DFT results

formula	symmetry	case	theory	remark	result
VTaC2	P-6m2, No. 187	+1% axial strain in the [0001] direction	MS2	doubtful	Fermi velocity averaged over the Fermi surface 3.485 10⁵ m/s
Li4NbAg3O8	C2/m	-	revPBE	-	DOS near E_F (about ±0.4 eV) 0.336 states/eV per atom
MgCd2S3	P3m1, No. 156	+1.2% (0001) biaxial strain	WC	-	effective mass of electrons 0.15 m₀
ordered NaTa0.5Nb0.5O3	R3, No. 146	-	MACE-MPA-0 (machine-learned potential)	-	modulus of rigidity (Hill average) 57.58 GPa; isotropic Young's modulus in the Voigt–Reuss–Hill (VRH) scheme 147.2 GPa; elastic stiffness c11 208.3 GPa; elastic stiffness c12 68.72 GPa; elastic stiffness c13 64.09 GPa; elastic stiffness c33 186.7 GPa
Al9CuAg2	P4/mmm, No. 123	-	PET-OMat-S (machine-learned potential)	-	min. optical phonon freq. at Γ (imag. as negative) 22.86 cm^-1
AlIn3O6	R3	-	SevenNet-0 (machine-learned potential)	-	min. optical phonon freq. at Γ (imag. as negative) 123.3 cm^-1
Hg3SSeTe	P3m1, No. 156	+0.8% (0001) biaxial strain	PBE	-	unit cell dimension a 4.498 Å; unit cell dimension c 10.89 Å; mass density 7.316 g/cm^3; mean nearest-neighbour distance 2.690 Å; shortest Te–neighbor distance in the first coordination shell 2.830 Å; distance from tellurium to the furthest atom in its first coordination sphere 2.864 Å
InLiO2	P63/mmc, No. 194	-	PBE	doubtful	hole effective mass m_h* harmonically averaged over directions 1.936 m₀
Ni2LaBO6	R32, No. 155	-	PBE	-	formation enthalpy -1.48 eV/atom
AuLiBrI	P3m1	-	LDA	doubtful: it includes the strain energy of another functional's geometry	formation enthalpy -0.81 eV/atom
Sn2GeSiO8	I-4	+0.75% biaxial strain in the (100) plane	rigid-ion Morse (force field)	-	volume 10.6 Å^3/atom
CV2	P-3m1, No. 164	-	PBEsol	-	min. optical phonon freq. at Γ (imag. as negative) 226.0 cm^-1
ordered Ge0.2Sn0.8S0.4Te0.6	I4mm, No. 107	at 1.5 GPa	r2SCAN	-	volume 28.0 Å^3/atom
AgZr2	I4/mmm, No. 139	under uniaxial strain of +2% in the [100] direction, other dimensions fixed	LDA (VWN)	-	DOS near E_F (about ±0.2 eV) 0.626 states/eV per atom; Fermi velocity averaged over the Fermi surface 4.018 10⁵ m/s
Sc2CdO4	Fd-3m, No. 227	-	LDA	-	computed direct band gap 2.746 eV
AlB3N3P	Imm2, No. 44	at 3 GPa	HSE06@PBE	-	computed band gap 1.71 eV